Computed values

* aqueous equilibrium [Ge(C4H4O6)(OH)3(H2O)]⁻ ⇌ [Ge(C4H3O6)(OH)3]²⁻ + H2O + H⁺, ligand, in any protonation state: L-tartrate: ωB97M-V/SMD//B3LYP-D4 with 12 explicit outer waters (remark: this method missed its lab check; the method's mean absolute error on like measurements is 1.6 log units) pKa at 25 °C 5.4, standard Gibbs energy of reaction at 25 °C 30.9 kJ/mol
* aqueous equilibrium [Zr(H2O)8]⁴⁺ ⇌ [Zr(OH)(H2O)6]³⁺ + H2O + H⁺: ωB97M-V/SMD//B3LYP-D4 with 12 explicit outer waters plus a DLPNO-CCSD(T) correction found without them (remark: the same calculation in ωB97M-V/SMD missed its lab check; the method's mean absolute error on like measurements is 1.9 log units; a structure keeps a stray imaginary mode) pKa at 25 °C -3.2
* the aqueous equilibrium [Rh(OH)2(H2O)4]⁺ ⇌ [Rh(OH)3(H2O)3] + H⁺: ωB97M-V/SMD//B3LYP-D4 with 12 explicit outer waters (remark: this method missed its lab check; the method's mean absolute error on like measurements is 1.6 log units) pKa at 25 °C 5.2, standard Gibbs energy of reaction at 25 °C 29.8 kJ/mol
* H⁺ release from aqueous [Cr(HO2)2(H2O)4]⁺ to form dissolved [Cr(HO2)2(OH)(H2O)3], ligand, in any protonation state: peroxide: LC-ωPBE-D3(BJ)/SMD//B3LYP-D4 with no outer waters and a literature proton hydration energy (remark: the same calculation in ωB97M-V/SMD missed its lab check; the method's mean absolute error on like measurements is 4.1 log units) pKa at 25 °C 6.1
* H⁺ release from aqueous [Sr(H2PO4)(H2O)7]⁺ to form dissolved [Sr(HPO4)(H2O)7], ligand, in any protonation state: phosphate: PBE0-D3(BJ)/SMD//B3LYP-D4 with 12 explicit outer waters (remark: the same calculation in ωB97M-V/SMD missed its lab check; the method's mean absolute error on like measurements is 2.2 log units) pKa at 25 °C 4.7
* acid–base equilibrium C4H3O4⁻ ⇌ H⁺ + C4H2O4²⁻ in aqueous medium, ligand, in any protonation state: maleate: PBE0-D3(BJ)/SMD//B3LYP-D4 with 12 explicit outer waters (remark: the method's mean absolute error on like measurements is 1.6 log units) pKa at 25 °C 4.1
* solution equilibrium C2H3N3 ⇄ C2H2N3⁻ + H⁺ (solvent: water), ligand, in any protonation state: 1,2,3-triazole: LC-ωPBE-D3(BJ)/SMD//B3LYP-D4 with no outer waters and a literature proton hydration energy (remark: the same calculation in ωB97M-V/SMD missed its lab check; the method's mean absolute error on like measurements is 3.8 log units) pKa at 25 °C 15.3
* acid ionization of [LaF3(H2O)5] to [LaF3(OH)(H2O)3]⁻ and H⁺ with loss of H2O in aqueous solution: r2SCAN-D4/SMD//B3LYP-D4 with 12 explicit outer waters (remark: the same calculation in ωB97M-V/SMD missed its lab check; the method's mean absolute error on like measurements is 2.6 log units) pKa at 25 °C 11.5